Calculated properties

In the lab, Si3N4 (P63/m) shows a density of 3.1 g/cm³ (β, ceramic, hot-pressed) and a = 7.608, c = 2.911 Å (β). When β-trisilicon tetranitride (P6₃/m) is calculated with DFT (PBEsol), the ρ is 3.179 g/cm3, the mean nearest-neighbour distance is 1.736 Å, the lattice constant a is 7.625 Å, the lattice parameter c is 2.910 Å and the smallest separation between any silicon atom and another atom is 1.733 Å.
We ran DFT-LDA on RuCoNi2 (C2/m) (on the lattice of FeCoNi2) (remark: doubtful) and found that its density of states within about 0.2 eV of the Fermi energy is 1.478 states/eV per atom.